Within ωB97X-D3(BJ), the reactant complex of the gas-phase reaction MoO2Br2 + Si(OH)(OSiH3)3 → MoO2(OSi(OSiH3)3)Br + HBr (singlet; second reactant: a molecular model of a lone silanol; surface modeled: silica) is found to have a Mo-Br distance (bond that the reaction breaks) of 2.43 Å, a Mo-Br Mayer bond order (bond that the reaction breaks) of 0.97, a H-O distance (bond that the reaction breaks) of 0.96 Å, a H-O Mayer bond order (bond that the reaction breaks) of 0.90, a Mo-O distance (bond that the reaction forms) of 2.43 Å and a Mo-O Mayer bond order (bond that the reaction forms) of 0.19.

gaseous MoBr2⁻ (sextet, anion of: molybdenum dibromide) was studied in ωB97X-D3(BJ), where its Mo-Br distance (center to ligand) equals 2.565 Å and its Br-Mo-Br angle equals 180 degrees.